Simulation summary

ωB97X-D3(BJ) predicts that gaseous Rh(dmae)2⁺ (singlet, cation of: bis(2-dimethylaminoethoxo)rhodium) has a ZPVE of 8.060 eV.
DFT-HSE06 gives an O vacancy holding two H in amorphous In2O3 (remark: a learned potential made the glass; not checked against measurements; the RPA puts such levels lower in energy) a site-to-site variation (standard deviation) of the +2/0 defect level of 0.24 eV and a spread (1σ) of the +2/0 defect transition level over sites, once any downhill hop has occurred in each charge state of 0.20 eV.
PBE0-D3(BJ)//ωB97X-D3(BJ) gives gaseous Co(OAc)2⁺ (triplet, cation of: bis(acetato)cobalt) a ΔE$_{elec}$ (quintet − triplet) of 0.51 eV.
r²SCAN+rVV10 predicts that a fully strained (unrelaxed in-plane) epitaxial Ir layer on Zn(0001) (remark: this method missed its lab check on wetting) has a per-atom energy of deposited monolayer 1 relative to the unstrained bulk metal (negative if the film wets the substrate) of 0.70 eV, an energy per atom to add ML 2, referenced to strain-free bulk metal of 0.43 eV, an energy per atom to add ML 3, referenced to strain-free bulk metal of 0.15 eV, an excess surface energy of the monolayer-covered substrate over the bare substrate, bulk-metal reference of 1.93 J/m2, a binding energy per atom of the first monolayer relative to free atoms (positive = bound) of 6.88 eV and an energy cost per atom of placing the first monolayer in the second layer, with the substrate's top layer above it of -0.65 eV.
rev-vdW-DF2 predicts that IrHCl₂ on the (111) surface of iridium (remark: this method missed its lab check; some starts fell apart, so it may be short-lived) has a formation energy with Ir(s), HCl(g) and H$_{2}$(g) as reference states of -1.32 eV.
DFT-r2SCAN predicts that an O atom (neighbours Ga at 1.80 Å (which has 3 O), Zn at 1.93 Å (4 O), Zn at 1.95 Å (4 O); 2.88 Å from the defect) at an O vacancy holding two H (charge 0; as two H on metals; the missing O was bonded to 2 Ga and 1 Zn; nearest metals Ga at 1.7 Å, Ga at 1.9 Å, Zn at 3.4 Å, In at 3.9 Å and Ga at 4.1 Å) in low-density a-InGaZnO$_{4}$ (ρ = 5.24 g/cm³) (remark: such values missed their lab check; a learned potential made the glass) has a ¹⁷O QCC (C_Q) of -4.94 MHz and an EFG asymmetry parameter η of 0.83.
RPBE + Boltzmann transport with electron-phonon scattering gives NbAu2 (space group P6/mmm) (remark: the same calculation in r2SCAN missed its lab check; the lattice has imaginary phonons at 295 K in one or more functionals) a ρ$_{a}$(295 K), phonon-limited of 31.9 μΩ·cm, an electron-phonon resistivity at 295 K along [001] of 16.0 μΩ·cm, a phonon-limited electrical resistivity at 295 K from the direction-averaged conductivity of 23.9 μΩ·cm and a λ$_{mfp}$ at 295 K, from ρλ/ρ$_{e}$-ph of 8.52 nm.
HSE06 + Boltzmann transport with a constant relaxation time gives A7 elemental phosphorus (r2SCAN structure) (remark: the same calculation in r2SCAN missed its lab check on Hall coefficients for a constant mean free path; without dispersion, so weakly bound layers or chains may lie too far apart; the mean Hall coefficient's sign depends on the scattering that is assumed) an ordinary low-field Hall coefficient R$_{H}$ for B ∥ a at 295 K (negative for electrons) of 34.9 ×10⁻¹⁰ m³/C, a low-field ordinary R$_{H}$ (295 K, H ∥ c) of 19.6 ×10⁻¹⁰ m³/C and a direction-averaged ordinary low-field Hall coefficient R$_{H}$ at 295 K (negative for electrons) of 29.8 ×10⁻¹⁰ m³/C.
DFT-HSE06 gives a vacancy on the silicon sublattice paired with substitutional gallium on the silicon site in zinc-blende SiGe (an ordered alloy, in its lowest form at each charge) (remark: not checked against measurements) a hydrostatic strain-induced shift in formation energy for charge state q = 0 at ΔV/V = -1.5% of -79 meV, a hydrostatic strain-induced shift in formation energy for charge state q = 0 at ΔV/V = +1.5% of 50 meV, a formation energy shift for q = 0 under +2% in-plane biaxial strain on (001), energetically preferred orientation of -52 meV, a ΔE$_{form}$ (-1% strain, uniaxial stress ∥ [110], q = 0, most stable orientation) of -140 meV and a ΔE$_{form}$ (+1% strain, uniaxial stress ∥ [110], q = 0, most stable orientation) of -25 meV.
DFT-HSE06 gives Nb on Hf's site in monoclinic HfO2 (space group P21/c) (charge -1, spin 1, about C1 symmetry, nucleus: Nb with 7 O at 2.11 to 2.28 Å, part of the defect and with the most spin) a net spin within the atom's Voronoi cell of 1.490 electrons, a s-orbital spin population in the atom's PAW sphere of 0.010 electrons, an integrated p spin density inside the atomic PAW sphere of 0.013 electrons and a d-orbital spin population in the atom's PAW sphere of 1.425 electrons.
r²SCAN+rVV10 + spin-orbit coupling predicts that Cl_Se defect in a free-standing InSe monolayer (remark: a shallow level, mostly set by the cell's size; depends on the cell's size; such values missed their lab check) has an ε(+/0) − E$_{v}$ of 1.65 eV, an E$_{c}$ − ε(+/0) of 0.40 eV and a Fermi-level position of the +1/0 charge-state transition, with the vacuum level as zero of -4.59 eV.
ωB97M-V/SMD//B3LYP-D4 gives the second transition state in the aqueous cleavage of the Sn-O bond of Sn(OH)3-OGa(OH)2(H2O) (a cluster model of an oxide of In, Ga, Zn or Sn, such as IGZO or ITO) by H2O2 (keeping its O-O bond) (3 further explicit waters, etchant at 1 mol/L, a path on which the metal first binds the new group; at this point: 2 H transfers) a Sn(central)–O(leaving) Wiberg index of 0.64, an IAO charge on the central Sn atom of 1.94 e and a q$_{IAO}$(leaving O) of -1.00 e.
r²SCAN+rVV10 predicts that N substituting for O at the 180° domain wall on (100) in ferroelectric orthorhombic (Pca2_1) Hf$_{0.5}$Zr$_{0.5}$O$_{2}$ (with the tetragonal pattern kept and the polar layers in register, cations ordered in planes that alternate along c, charge -1, defect at (0.25, 0.25, 0.25) of the non-polar parent's cell, 4-fold O site, one defect per 51 Å² of wall) (remark: not checked against measurements; the fixed cell favours places midway through a step; uncorrected for its images' field, which can attract the wall) has a defect–domain-wall binding energy (positive = attractive) of -0.018 eV.
r²SCAN ΔSCF on r²SCAN+rVV10 geometries gives a C atom (in CO; bonded to O, and to Ru of the surface; one of 2 alike) of the adsorbed product of the step Co(C5H5)(CO)* → Co(C5H5)* + CO* (earlier: CoCp(CO)2 dissociates at its bond to CO) on bare Ru(0001) (coverage 0.99 per nm²) (remark: not checked against measurements; not fully relaxed in its magnetic state; may be in another magnetic state; the product may have lower forms) a C 1s binding energy plus the adsorbate-free surface's work function, minus the 1s binding energy of C bonded to O and Co in gas-phase CoCp(CO)2 of -2.17 eV, an initial-state part of the C 1s shift (relative to C bonded to O and Co in gaseous CoCp(CO)2, after adding the adsorbate-free surface's work function) of 0.66 eV and a final-state (screening) part of the C 1s shift (relative to C bonded to O and Co in gaseous CoCp(CO)2, after adding the adsorbate-free surface's work function) of -2.83 eV.
rev-vdW-DF2 predicts that the transfer of CdI$_{2}$ from the crystal to the gas phase (layered structure, space group P-3m1, 1 formula unit per primitive cell) (remark: this method missed its lab check on differences between like compounds; this functional's sublimation energies depend on the pseudopotentials) has an electronic sublimation energy (no vibrational corrections) of 137.5 kJ/mol and a molar sublimation enthalpy Δ_subH_m(298 K) of 133.9 kJ/mol.
r²SCAN+rVV10 predicts that gallium- and phosphorus-doped TiO$_{2}$ anatase (1 Ga and 1 P in place of titanium in 8 formula units) (lowest arrangement found, stress-free, space group P1, the ideal anatase cell's axes a ≤ b) (remark: not checked against measurements; includes local shifts around the defects) has an avg. Ti polar shift ∥ a of 0.010 Å, an average b-axis polar displacement of titanium atoms of 0.011 Å, an average Ti polar off-centering along c of 0.012 Å and a formal-charge ionic polarization of 12.9 μC cm⁻².